DFT results

Calculations on the ScFe4Si2(001) surface [P4_2/mnm, #136] (t_film = 7.4 Å) with PET-OMat-S (machine-learned potential) yield a surface formation energy of 2.38 J/m^2.
With rev-vdW-DF2, we obtain for the InAl3P2As2(11-20) surface [R3m, #160] (t_film = 4.0 Å) (remark: doubtful: it includes the strain energy of another functional's geometry) a surface formation energy of 0.73 J/m^2.
With PET-MAD-S 1.6 (machine-learned potential), we obtain for the Y5RhAu4(110) surface [P4/mmm, #123] (t_film = 5.0 Å) a surface formation energy of 1.04 J/m^2.
Calculations on the (100) surface of HfZr2N [Cmc21] (6.4 Å film) with r2SCAN+SOC (remark: doubtful: it includes the strain energy of another functional's geometry) yield a surface formation energy of 2.19 J/m^2.